DFT results

When orthorhombic Pt1 Rh2 Te2 (Ibam, #72) is calculated with r²SCAN, the D(EF) is 0.30 per eV per atom.
We ran r²SCAN on monoclinic Ag2 Au1 Ba2 (C2/m, #12) and found that its D(EF) is 0.58 per eV per atom.
When rhombohedral Co3 Ni1 Ti4 (R-3m, #166) is calculated with r²SCAN, the D(EF) is 0.61 per eV per atom.
We ran r²SCAN on monoclinic Ge5 La5 Pt2 (C2/m, #12) and found that its D(EF) is 0.42 per eV per atom.
When monoclinic C5 O1 Ti6 (C2/m, #12) is calculated with r²SCAN, the D(EF) is 0.26 per eV per atom.
When La5Al2 (Ibam) is calculated with r²SCAN, the D(EF) is 1.06 per eV per atom.
When rhombohedral Co6 Nb1 Ta6 (R-3m, #166) is calculated with r²SCAN, the D(EF) is 0.93 per eV per atom.
We ran r²SCAN on BaPdCuAl (R3m) and found that its D(EF) is 0.63 per eV per atom.
When hexagonal Au2 Ca1 Sn1 (P6₃/mmc, #194) is calculated with r²SCAN, the D(EF) is 0.46 per eV per atom.
We ran r²SCAN+rVV10 on rhombohedral Pa1 Sc3 Te8 Tl4 (R-3m, #166) and found that its D(EF) is 0.22 per eV per atom.
When tetragonal Ba1 Ge1 Pd2 Sb1 (P4/nmm, #129) is calculated with r²SCAN, the D(EF) is 0.53 per eV per atom.
When tetragonal Co1 Ga2 Ti2 (I4₁/amd, #141) is calculated with r²SCAN, the D(EF) is 0.48 per eV per atom.
We ran r²SCAN on rhombohedral Al1 Ru4 Ti3 (R-3m, #166) and found that its D(EF) is 0.50 per eV per atom.
When monoclinic Ge2 O12 Y5 (C2/m, #12) is calculated with r²SCAN, the D(EF) is 0.44 per eV per atom.
When hexagonal Ag1 Ce1 Mg1 (P-62m, #189) is calculated with r²SCAN, the D(EF) is 0.87 per eV per atom.
We ran r²SCAN on monoclinic Ge2 Pd1 Sr2 (C2/m, #12) and found that its D(EF) is 0.50 per eV per atom.
We ran r²SCAN on ScPdAuGa (F-43m) and found that its D(EF) is 0.46 per eV per atom.
We ran r²SCAN on SrCaGa2N2 (P4mm) and found that its D(EF) is 0.16 per eV per atom.
When cubic Ce1 K4 O12 Pa3 (Im-3m, #229) is calculated with r²SCAN, the D(EF) is 0.41 per eV per atom.
We ran r²SCAN on tetragonal In1 Ir1 Y2 (P4/mmm, #123) and found that its D(EF) is 0.48 per eV per atom.
We ran r²SCAN on rhombohedral Al3 Mn1 Ta2 (R-3m, #166) and found that its D(EF) is 0.50 per eV per atom.
When orthorhombic Ni2 Pt1 (Immm, #71) is calculated with r²SCAN, the D(EF) is 1.12 per eV per atom.
We ran r²SCAN+rVV10 on orthorhombic Ba2 Ge1 Se5 Te1 (Cmc2₁, #36) and found that its D(EF) is 0.12 per eV per atom.
We ran r²SCAN on monoclinic Co2 Pt6 V1 (C2/m, #12) and found that its D(EF) is 0.76 per eV per atom.
When Ba2In7Si (P-4m2) is calculated with r²SCAN, the D(EF) is 0.24 per eV per atom.
When cubic Co3 N1 Nb3 (Fd-3m, #227) is calculated with r²SCAN, the D(EF) is 0.86 per eV per atom.
When orthorhombic B3 Cr3 Ni1 (Cmcm, #63) is calculated with r²SCAN, the D(EF) is 0.44 per eV per atom.
We ran r²SCAN on monoclinic Ca4 Ga3 Pd4 (C2/c, #15) and found that its D(EF) is 0.47 per eV per atom.
When monoclinic Al4 Ca3 Ga2 (C2/m, #12) is calculated with r²SCAN, the D(EF) is 0.30 per eV per atom.
We ran r²SCAN on cubic Co7 Ni1 Si16 (Fm-3m, #225) and found that its D(EF) is 0.31 per eV per atom.
We ran r²SCAN on tetragonal Al1 Pt9 V2 (P4/mmm, #123) and found that its D(EF) is 0.61 per eV per atom.
When orthorhombic Ba4 Pd1 Zn3 (Pmm2, #25) is calculated with r²SCAN, the D(EF) is 0.84 per eV per atom.